DFT results

Task: estimate the hybrid DFT (HSE06) result for Sb substituting for In (11-fold site) in Pd2In3 (P-3m1) (1 in 18) (remark: doubtful: it includes the strain energy of another functional's geometry).
Answer: substitution energy 0.37 eV

Task: estimate the PET-OMat-S (machine-learned potential) result for TiPtCoCu (P2<sub>1</sub>/m).
Answer: B<sub>0</sub> 183 GPa

Task: estimate the DFT (PBEsol) result for YRh<sub>2</sub>Zn<sub>2</sub> (P4/mbm).
Answer: mean density of states in a window of roughly ±0.2 eV centred on E<sub>F</sub> 0.321 states/eV per atom, Hill shear modulus 59.09 GPa, VRH-averaged elastic modulus E 156.2 GPa, elastic stiffness constant C<sub>11</sub> 229.1 GPa, elastic stiffness constant C<sub>12</sub> 132.5 GPa and elastic stiffness constant C<sub>13</sub> 90.04 GPa

Q: What does r2SCAN+D3(BJ) give for the (10-10) surface of α-UO3 (P-3m1) (9.8 Å film)?
A: The ionization energy is 7.65 eV.

Q: What does PET-OMat-S (machine-learned potential) give for Ag<sub>3</sub>ZnIn<sub>8</sub> (Pm-3m)?
A: The lowest optical-branch frequency at the BZ center (negative for an imaginary mode) is 49.71 cm-1.

Q: What does hybrid DFT (HSE06) give for tungsten incorporated on the gallium sublattice in indium gallium zinc oxide (R3m) (1 in 4) (remark: doubtful: the moment doesn't fit the electron count, so bands are partly filled on this k-mesh)?
A: The calculated largest gap near E<sub>F</sub> is 2.673 eV, the calculated HOMO-LUMO energy gap ΔE<sub>HL</sub> is 0.000 eV, the total magnetic moment per cell is 2.25 μB and the maximum spin magnetic moment on a single atom is 1.678 μB.
As measured, undoped InGaZnO4 (phase not stated) has a band gap of 3.4 eV.

Task: estimate the DFT (r2SCAN) result for a neutral interstitial oxygen atom in CsRbPdSe<sub>2</sub> (Imm2) (35-atom cell).
Answer: maximum displacement of a host atom from its unrelaxed position 0.502 angstrom

Task: estimate the MACE-MPA-0+D3(BJ) (machine-learned potential) result for BiSb<sub>3</sub>Ge<sub>2</sub>O<sub>10</sub> (P1).
Answer: Hill shear modulus 27.75 GPa, VRH-averaged elastic modulus E 70.70 GPa, highest Γ-point phonon frequency of the simulation cell 790.7 cm-1, Bi<sub>2</sub>GeO<sub>5</sub>–Sb<sub>2</sub>GeO<sub>5</sub> mixing energy (Cmc21 endmembers as reference) -0.806 meV/atom, VRH Poisson's ratio 0.274 and polycrystalline longitudinal sound velocity 3.806 km s⁻¹